compound & symmetry & functional & result \\
\hline
Mn$_2$YCaO$_6$ & Pmn2$_1$ & r2SCAN+U & Y 4d PDOS per atom integrated over occupied states 1.2; mean energy of the filled yttrium 4d states measured from the Fermi level -4.26 eV; Mn 3d PDOS per atom integrated over occupied states 4.9; mean energy of the filled manganese 3d states measured from the Fermi level -4.69 eV; O 2p PDOS per atom integrated over occupied states 5.1; mean energy of the filled oxygen 2p states measured from the Fermi level -3.79 eV \\
Ag$_5$Ba$_6$ & Immm & DFT-r2SCAN & real part ε$_1$ of the complex permittivity for 633 nm light 0.41; absorptive part ε$_2$ of the complex permittivity for 633 nm light 3.3 \\
InNi$_2$Er$_4$Ge$_4$ & C2/m & DFT-r2SCAN & elastic tensor component C$_{46}$ 6.2 GPa \\
K3Ac3NpO8 & R-3m & DFT-r2SCAN & enthalpy of formation -2.92 eV per atom \\
InY$_3$Te$_6$ & Cmc2$_1$ & r2SCAN+rVV10 & m*$_h$,a 0.19 m_e; m$_h$* along c 0.87 m_e; hole effective mass along b 17 m_e \\
PbPtO2 & No. 74 & r2SCAN shifted to the HSE06 gap+SOC & calculated excess of the optical onset over the energy gap 0.05 eV; direct absorption onset at α = 10 μm⁻¹ 2.46 eV; linear absorption coefficient (direct transitions, 589 nm) 5.4 per μm; limiting efficiency of a 0.5-micrometre-thick solar cell based on the direct absorption spectrum 21.9 % \\
Ba4AgAu3 & Pmm2 & DFT-r2SCAN & interband imaginary permittivity ε″ at 0.5 eV 26; interband imaginary permittivity ε″ at 0.75 eV 22; interband imaginary permittivity ε″ at 1 eV 18; interband imaginary permittivity ε″ at 1.25 eV 18; interband imaginary permittivity ε″ at 1.5 eV 13; interband imaginary permittivity ε″ at 2 eV 6.4 \\
Ge$_3$Cl$_5$F & Cm & r2SCAN+rVV10 & Ge 4s PDOS per atom integrated over occupied states 1.8; band center ε_4s − E$_{VBM}$ of occupied Ge states -5.32 eV; Ge 4p PDOS per atom integrated over occupied states 1.2; band center ε_4p − E$_{VBM}$ of occupied Ge states -2.99 eV; Cl 3p PDOS per atom integrated over occupied states 5.3; band center ε_3p − E$_{VBM}$ of occupied Cl states -2.38 eV \\
PtMg$_3$Ba & Pm$\bar{3}$m & DFT-r2SCAN & intensity reflection coefficient at 450 nm 52 %; intensity reflection coefficient at 550 nm 47 %; intensity reflection coefficient at 633 nm 43 %; intensity reflection coefficient at 650 nm 42 % \\
Rb2LiNpS4 & P2/m & DFT-HSE06 & calculated lowest direct bandgap 1.66 eV \\
Zr$_2$P$_3$O$_{12}$ & R$\bar{3}$c & DFT-r2SCAN & volume per atom 15.6 Å³/atom \\
U$_3$ThLi$_4$Se$_8$ & R$\bar{3}$m & DFT-r2SCAN & enthalpy of formation -1.60 eV per atom \\